First-principles data

SrCdHf2O6 (Pmc21), (010) surface / the study of adsorption in HSE06+D4 (starting from r2SCAN's structures) / HSE06-D4 E$_{ad}$ of F: 0.44 eV
ordered Sc$_{0.25}$Al$_{0.75}$N (Amm2) / HSE / atomic volume: 11 Å³ per atom